Simulation summary

r²SCAN+rVV10 run on C14H9Cl2NO (P21, no. 4) finished: electron mass (at 16° from [101]) = 3.3 m_e, electron mass (along b) = 6.0 m_e, electron mass (at 8° from [10−1]) = 6.3 m_e
r²SCAN+rVV10 run on C4H4O2N2 (P21/c, no. 14) finished: electron mass (at 11° from the normal to the ab plane) = 1.1 m_e, electron mass (at 11° from a) = 3.4 m_e, electron mass (along b) = 31 m_e
r2SCAN run on RbNa3(NO3)4 (R32, no. 155) finished: electron mass (in the ab plane) = 2.1 m_e, electron mass (along c) = 5.4 m_e
r2SCAN run on silver sulfide bromide (Cmcm, no. 63) finished: electron mass (along a) = 0.15 m_e, electron mass (along c) = 0.20 m_e, electron mass (along b) = 0.29 m_e